DFT results

| Formula | System | Method | Remark | Mean F-Al bond length (added F bonded to 2 Al) [Å] |
|---|---|---|---|---|
| aluminum (111) surface, bare before adsorption, with 3.6 × 10¹⁴ F atoms/cm² adsorbed | 0.83 nm² surface cell | r2SCAN+rVV10 | a rebuilt layer, which a real surface needn't reach | 1.838 |